DFT results

## an O vacancy near the interface of amorphous La2O3 on amorphous HfO2, 5.8 Å into the amorphous La2O3 from interface 2, at a site bonded to 4 La
HISS results
remark: one site in one model; includes a wider rearrangement of the stack; not converged with the cell's size; a lower structure may be missing; the same calculation in HSE06 missed its lab check
defect level (+2/+1) above EV of a-La2O3: 3.79 eV

## O vacancy with 2 added H atoms near the amorphous La2O3/amorphous SiO2 interface, at a depth of 1.8 Å in amorphous La2O3 from interface 1
r²SCAN results
remark: one site in one model; includes a wider rearrangement of the stack; the same calculation in HSE06 missed its lab check
defect level (+2/0) above EV of a-La2O3: 2.61 eV